DFT results

With HSE06, we obtain for niobium on the lithium site (NbLi) in rhombohedral LiNbCl6 (R-3, rhombohedral) (remark: The perfect crystal gains by a distortion that a defect or a carrier set off in another calculation, so it is probably unstable at 0 K, and these numbers are for the undistorted form) an E(4+/3+) - E_VBM of 2.08 eV, an E_CBM - E(4+/3+) of 1.05 eV, an E(3+/2+) - E_VBM of 2.51 eV and an E_CBM - E(3+/2+) of 0.62 eV.
Calculations on the (010) surface of Ag2FeF6 (C2/m) (ending in Ag over 2 F) with r2SCAN yield a direction-averaged surface stress (tensile positive) of 0.6 N/m.